Simulation summary

wurtzite AlN (P63mc), interstitial Ta, charge +5, no free-carrier scattering, 1e20 defects/cm³, averaged over directions | PBEsol (partly with r2SCAN force constants) + T-matrix and Boltzmann transport (remark: the same calculation in r2SCAN missed its lab check on dopants that give free carriers; the defect's scattering is probably a little low) | phononic thermal conductivity kph at 200 K 79.3 W/(m K) | phononic thermal conductivity kph at 400 K 55.8 W/(m K) | phononic thermal conductivity kph at 600 K 45.2 W/(m K)
4H-SiC (P63mc), Co at the C position, 4H polytype, C k site, charge state +1, off-site Co resembling an interstitial-vacancy pair, free-carrier scattering neglected, defect concentration 1×10²⁰ cm⁻³, directionally averaged | r2SCAN + T-matrix and Boltzmann transport (remark: this method missed its lab check on dopants that give free carriers; the defect's scattering is probably a little low) | phononic thermal conductivity kph at 200 K 206 W/(m K) | phononic thermal conductivity kph at 400 K 105 W/(m K) | phononic thermal conductivity kph at 600 K 76.8 W/(m K)
zinc indium gallium oxide (ZnInGaO4) (R3m), Fe at the In position, ordered structure, charge state +2, 3 unpaired electrons, phonon-carrier scattering neglected, defect concentration 1×10²⁰ cm⁻³, directionally averaged | PBEsol (partly with r2SCAN force constants) + T-matrix and Boltzmann transport (remark: the same calculation in r2SCAN missed its lab check on dopants that give free carriers; the defect's scattering is probably a little low; leaves out scattering by the defect's spin or reorientation; the change in the bonds probably reaches beyond the atoms calculated; the real, disordered material conducts heat much less well) | phononic thermal conductivity kph at 200 K 28.8 W/(m K) | phononic thermal conductivity kph at 400 K 13.5 W/(m K) | phononic thermal conductivity kph at 600 K 8.84 W/(m K)
indium phosphide (InP), Sb at the In position, neutral, defect concentration 1 × 10²⁰ cm⁻³ | r2SCAN + T-matrix and Boltzmann transport (remark: this method missed its lab check) | phononic thermal conductivity kph at 200 K 22.7 W/(m K) | phononic thermal conductivity kph at 400 K 13.8 W/(m K) | phononic thermal conductivity kph at 600 K 9.83 W/(m K)
bixbyite In2O3 (Ia-3), H on O's site, charge +1, no free-carrier scattering, 1e20 defects/cm³ | HSE06 (partly with r2SCAN force constants) + T-matrix and Boltzmann transport (remark: the same calculation in r2SCAN missed its lab check on dopants that give free carriers; the defect's scattering is probably a little low; rough, as an atom is too loosely held to be harmonic) | phononic thermal conductivity kph at 200 K 14.8 W/(m K) | phononic thermal conductivity kph at 400 K 7.68 W/(m K) | phononic thermal conductivity kph at 600 K 5.47 W/(m K)
C (Fd-3m), Se on C's site, charge +2, no free-carrier scattering, 1e20 defects/cm³ | r2SCAN + T-matrix and Boltzmann transport (remark: this method missed its lab check on dopants that give free carriers) | phononic thermal conductivity kph at 200 K 897 W/(m K) | phononic thermal conductivity kph at 400 K 514 W/(m K) | phononic thermal conductivity kph at 600 K 447 W/(m K)
zinc-blende GeSi, Cr at the Si position, chemically ordered model, uncharged defects at 1E20/cm³, 2 unpaired e⁻ per defect | PBEsol (partly with r2SCAN force constants) + T-matrix and Boltzmann transport (remark: the same calculation in r2SCAN missed its lab check; leaves out scattering by the defect's spin or reorientation; from a small supercell, whose images affect the defect strongly; the real, disordered material conducts heat much less well) | phononic thermal conductivity kph at 200 K 63.6 W/(m K) | phononic thermal conductivity kph at 400 K 36.1 W/(m K) | phononic thermal conductivity kph at 600 K 26.3 W/(m K)
zinc-blende InAs (F-43m), Fe on In's site, neutral, 5 unpaired electrons, 1e20 defects/cm³ | r2SCAN + T-matrix and Boltzmann transport (remark: this method missed its lab check; leaves out scattering by the defect's spin or reorientation; the host's gap nearly or wholly closes in this functional) | phononic thermal conductivity kph at 200 K 28.0 W/(m K) | phononic thermal conductivity kph at 400 K 13.9 W/(m K) | phononic thermal conductivity kph at 600 K 8.82 W/(m K)
aluminum arsenide (AlAs), Si interstitial, defect charge +2, concentration 1e20 cm⁻³, carrier-phonon scattering not included | HSE06 (partly with r2SCAN force constants) + T-matrix and Boltzmann transport (remark: the same calculation in r2SCAN missed its lab check on dopants that give free carriers; the defect's scattering is probably a little low) | phononic thermal conductivity kph at 200 K 37.2 W/(m K) | phononic thermal conductivity kph at 400 K 23.2 W/(m K) | phononic thermal conductivity kph at 600 K 17.6 W/(m K)
gallium antimonide (GaSb), In at the Ga position, neutral, defect concentration 1 × 10²⁰ cm⁻³ | r2SCAN + T-matrix and Boltzmann transport (remark: this method missed its lab check) | phononic thermal conductivity kph at 200 K 38.4 W/(m K) | phononic thermal conductivity kph at 400 K 19.8 W/(m K) | phononic thermal conductivity kph at 600 K 12.9 W/(m K)
wurtzite BeO, Mg at the Be position, neutral defects, 1 × 10²⁰ cm⁻³, directionally averaged | PBEsol (partly with r2SCAN force constants) + T-matrix and Boltzmann transport (remark: the same calculation in r2SCAN missed its lab check) | phononic thermal conductivity kph at 200 K 304 W/(m K) | phononic thermal conductivity kph at 400 K 162 W/(m K) | phononic thermal conductivity kph at 600 K 110 W/(m K)
alpha-Al2O3 (R-3c), K on Al's site, charge -2, K relaxed off the site, no free-carrier scattering, 1e20 defects/cm³, averaged over directions | r2SCAN + T-matrix and Boltzmann transport (remark: this method missed its lab check on dopants that give free carriers; the defect's scattering is probably a little low) | phononic thermal conductivity kph at 200 K 49.2 W/(m K) | phononic thermal conductivity kph at 400 K 21.8 W/(m K) | phononic thermal conductivity kph at 600 K 14.9 W/(m K)
magnesium oxide (MgO), Be at the Mg position, neutral charge state, relaxed off-site Be, defect density 1e20 cm^-3 | r2SCAN + T-matrix and Boltzmann transport (remark: this method missed its lab check) | phononic thermal conductivity kph at 200 K 66.7 W/(m K) | phononic thermal conductivity kph at 400 K 32.8 W/(m K) | phononic thermal conductivity kph at 600 K 21.5 W/(m K)
gallium nitride (GaN), H interstitial, charge state -1, free-carrier scattering neglected, defect concentration 1 × 10²⁰ cm⁻³, directionally averaged | HSE06 (partly with r2SCAN force constants) + T-matrix and Boltzmann transport (remark: the same calculation in r2SCAN missed its lab check on dopants that give free carriers; the defect's scattering is probably a little low) | phononic thermal conductivity kph at 200 K 240 W/(m K) | phononic thermal conductivity kph at 400 K 120 W/(m K) | phononic thermal conductivity kph at 600 K 81.7 W/(m K)
Si, Ag interstitial, defect charge +1, concentration 1e20 cm⁻³, carrier-phonon scattering not included | r2SCAN + T-matrix and Boltzmann transport (remark: this method missed its lab check on dopants that give free carriers) | phononic thermal conductivity kph at 200 K 86.2 W/(m K) | phononic thermal conductivity kph at 400 K 52.3 W/(m K) | phononic thermal conductivity kph at 600 K 38.4 W/(m K)
gallium phosphide (GaP), O at the P position, defect charge +1, concentration 1e20 cm⁻³, carrier-phonon scattering not included | PBEsol (partly with r2SCAN force constants) + T-matrix and Boltzmann transport (remark: the same calculation in r2SCAN missed its lab check on dopants that give free carriers; the defect's scattering is probably a little low; rough, as an atom is too loosely held to be harmonic) | phononic thermal conductivity kph at 200 K 39.1 W/(m K) | phononic thermal conductivity kph at 400 K 24.4 W/(m K) | phononic thermal conductivity kph at 600 K 17.9 W/(m K)